Calculated properties

ZrIrPt2 [P4/mmm]
functional: r2SCAN
main component Vzz of the EFG tensor at Ir: -5.57 ×10²¹ V/m²
EFG asymmetry parameter η at the Ir site: 0.00

ScMn2BC [Cmcm]
functional: r2SCAN + SOC
local orbital moment on Sc for spin quantisation along the a axis: -0.001 μ_B
local orbital moment on Mn for spin quantisation along the a axis: 0.003 μ_B
orbital magnetic moment of scandium with spins along the b axis: -0.002 μ_B
orbital magnetic moment of manganese with spins along the b axis: 0.010 μ_B

Sc4IrZn [F-43m]
functional: r2SCAN
main component Vzz of the EFG tensor at Ir: 23.9 ×10²¹ V/m²
EFG asymmetry parameter η at the Ir site: 0.00
magnitude of e²qQ/h at the Ir site: 472 MHz
highest pure quadrupole resonance frequency of iridium: 236 MHz

Nb2P4O15 [P21], W(Nb) center, site 2a at 0.22 0.98 0.9
functional: r2SCAN with HSE06 band edges
remark: further charges may be stable
emission bandwidth at room temperature for hole capture by a center of charge 0: 0.79 eV

rhombohedral GeTe(11-20) with a cuprite Cu2O(110) overlayer
functional: r2SCAN+rVV10
interface dipole (ID): -0.05 eV

a-ZnSnO (atomic ratio Zn:Sn:O = 20:20:60), Co(i) center, mean over sites
functional: r2SCAN
remark: the same calculation in HSE06 failed its lab check; a learned potential made the glass; only 3 of 6 sites gave a value
double donor level (+2/+1) above Ev: 2.10 eV

AgAu4Zn4 [I4/m], 197Au Mössbauer parameters
functional: r2SCAN
quadrupole splitting (QS) at the Au site: 0.55 mm/s
main component Vzz of the EFG tensor at Au: 5.02 ×10²¹ V/m²
EFG asymmetry parameter η at the Au site: 0.40

α-AlF3 [R-3c], Ti(Al) center, in the growth that favours it most
functional: r2SCAN with HSE06 band edges
E_form at the VBM (q = +1): -5.05 eV
E_form at the VBM (q = 0): 0.34 eV
E_form at the VBM (q = -1): 9.06 eV

Cu2ZnSnSe2S2 [Fmm2]
functional: r2SCAN
single-axis rms displacement u_rms (Cu, 298 K): 0.129 Å
single-axis rms displacement u_rms (Zn, 298 K): 0.112 Å
single-axis rms displacement u_rms (Sn, 298 K): 0.095 Å
single-axis rms displacement u_rms (Se, 298 K): 0.099 Å
single-axis rms displacement u_rms (S, 298 K): 0.098 Å

Cd4ZnSe5 [R3m], Cd(i) center, in the growth that favours it most
functional: r2SCAN+rVV10 with HSE06 band edges
remark: further charges may be stable
E_form at the VBM (q = +2): -1.22 eV
E_form at the VBM (q = +1): 0.29 eV
E_form at the VBM (q = 0): 1.84 eV

BaMg5Au3 [Cmcm]
functional: r2SCAN
EFG asymmetry parameter η at the Ba site: 0.17

MnMoSe4 [P-6m2]
functional: r2SCAN+rVV10
single-axis rms displacement u_rms (Mn, 0 K): 0.043 Å
single-axis rms displacement u_rms (Mo, 0 K): 0.033 Å
single-axis rms displacement u_rms (Se, 0 K): 0.040 Å